* Al2BaSi2 (Pnma): DFT-r2SCAN total magnetic moment per atom 0.00 μB per atom
* CeMgSn (Pnma), (101) surface: DFT-PBEsol E_vac − EF 3.01 eV
* Co3Pt7 (C2/m): r2SCAN+rVV10 total magnetic moment per atom 0.87 μB per atom
* PtSi64 (R-3m), interstitial nickel atom: DFT-r2SCAN single-atom nickel binding energy in the host -0.27 eV, volume occupied by a single inserted Ni atom 5.0 Å3, change in total magnetic moment of the cell on adding one Ni atom 0.00 Bohr magnetons
* C3Hf2Ta (C2/m): DFT-r2SCAN volumetric mass density 13.28 g cm⁻³, formation energy ΔEcp relative to the most competing phases -2 meV per atom, atomization energy per atom 8.25 eV atom⁻¹, electronic density of states at the Fermi level N(EF) 0.21 per eV per atom
* α'-strontium orthosilicate: DFT-r2SCAN volumetric mass density 4.56 g cm⁻³, formation energy ΔEcp relative to the most competing phases 6 meV per atom, atomization energy per atom 6.09 eV atom⁻¹ [experiment: density = 4.5 g/cm³ (orthorhombic, 298 K)]
* Al2O4Sn (Ama2): DFT-r2SCAN volume 14.1 Å3/atom
* CaZn2F6 (Pnma): DFT-r2SCAN volumetric mass density 4.28 g cm⁻³, formation energy ΔEcp relative to the most competing phases 8 meV per atom, atomization energy per atom 4.28 eV atom⁻¹